| Formula | Space group | System | Functional | Result |
|---|---|---|---|---|
| ABW-type AlCsSiO$_{4}$ | - | - | r2SCAN meta-GGA | vibrational free energy (50 K) 82 meV/atom; vibrational free energy (100 K) 79 meV/atom; vibrational free energy (200 K) 67 meV/atom; vibrational free energy (298 K) 49 meV/atom; vibrational free energy (600 K) -41 meV/atom; vibrational free energy (1000 K) -213 meV/atom |
| D022 Al$_{3}$V | I4/mmm | Al 2p, reference: aluminium, in space group 225 | r2SCAN meta-GGA | binding energy from the Fermi level 72.27 eV; binding energy shift -0.43 eV; initial state part of the shift -0.78 eV; screening part of the shift 0.35 eV |
| SnInAgS$_{4}$ | Imma | electron carriers | HSE06 + spin-orbit coupling | highest power factor over relaxation time (300 K) 2.4 ×10¹⁰ W/(m K² s); highest power factor over relaxation time (600 K) 9.1 ×10¹⁰ W/(m K² s); highest power factor over relaxation time (900 K) 18 ×10¹⁰ W/(m K² s) |
| Ba3Mg2Cu2P4 | P-3m1 | holes | HSE06 + spin-orbit coupling | Seebeck coefficient at 900 K (doping 1e+18 per cm³) 260 μV/K; Seebeck coefficient at 900 K (doping 1e+19 per cm³) 363 μV/K; Seebeck coefficient at 900 K (doping 1e+20 per cm³) 184 μV/K; Seebeck coefficient at 900 K (doping 1e+21 per cm³) 67 μV/K |